First-principles data

Formula	Symmetry	lab value	Functional	Result
CeLi₂S₃	Cmmm	-	r2SCAN+rVV10	total magnetic moment per atom 0.0 Bohr magnetons per atom
CdNiCa₂	Cmcm	-	r2SCAN	solar absorptance αs (flat surface) 38 %; plasmonic quality factor −ε1/ε2 at 633 nm 0.42; reflectance (633 nm) 56 %; daylight transmittance at a film thickness of 10 nm 36 %; polarised reflectance contrast ΔR at 633 nm 16 points; second-largest principal plasma energy ħω_p as a fraction of the largest 0.98
MgMnS4	P21/c	-	time-dependent LDA	energy loss at the strongest EEL peak by time-dependent density functional theory 20.0 eV
niobium monocarbide	P6₃/mmc	NbC (NaCl type, Fm-3m): cohesive energy 8.31 eV per atom; NbC (face-centred cubic, Fm-3m): density 7.85 g/cm³ (theoretical density)	r2SCAN	calculated density 7.77 g/cm^3; cohesive energy 7.65 eV atom⁻¹; density of states at the Fermi level 0.241 per eV per atom
Mg₂ErSr	P4/mmm	-	PBEsol	fully quasi-harmonic average linear thermal expansivity at 300 K using the PBEsol functional 19.1 10⁻⁶/K; fraction of the positive thermal expansion canceled by negative-Grüneisen modes at 300 K (PBEsol) 0.0 %; adiabatic temperature rise per unit pressure at 300 K (PBEsol) 11.7 K/GPa
GaNi₄Sr	P-6m2	-	PBEsol	ρ(300 K) for 8 nm × 8 nm wire 34.8 micro-ohm cm
Cu₂LiNaTe₂	P2₁/m	-	HSE06	mean atomic volume 21 Å3/atom
CuLu₂AgSe₄	P3m1	-	HSE06	calculated bandgap energy 2.3 eV
ThMgAs2	R-3m	-	r2SCAN	total magnetic moment per atom 0.0 Bohr magnetons per atom
beryllium telluride	P6₃mc	-	full matrix elements in PBEsol, on HSE06's bands	μh from full matrix elements 620 cm2/V·s
SnGaAgSe₄	I-4	-	r2SCAN+rVV10	lowest optical phonon frequency at Γ 46 1/cm; ω_max(Γ) with LO–TO splitting 261 1/cm
Nb3GaB4	P-6m2	-	linear response in PBEsol	λe-ph 0.37
Al₉Ir₃Pa₂	Cmcm	-	PBEsol	calculated density 9.20 g/cm^3; density of states at the Fermi level 0.89 per eV per atom
Zn₂LiNaP₂	P6₃mc	-	r2SCAN+rVV10, for one domain at 0 K	magnitude of the longitudinal piezoelectric coefficient d33 along c 28.1 pC/N
zinc blende cadmium telluride	-	static permittivity 10.2 (zincblende, 300 K)	r2SCAN+rVV10	static relative permittivity 10
PtBeGe	C2221	-	r2SCAN	mean atomic volume 14 Å3/atom